Crystal, System, Theory, Remark, Length of the shortest titanium–hydrogen bond [Å], d_max(Ti–H) [Å], Length of the shortest titanium–titanium bond [Å], Longest Ti–Ti bond length [Å], r(Ti_surf–Si_ads) [Å]
bare Ti(0001), "surface Ti atom (bonded to 2 H and 9 Ti, and to Si of the adsorbate; 0.2 Å above the adsorbate-free surface's top heavy atom) beside the adsorbed product of the step SiH4 → SiH3* + H*, coverage 0.84 per nm²", r2SCAN+rVV10, the product may have lower forms, 1.92, 1.97, 2.85, 3.00, 2.60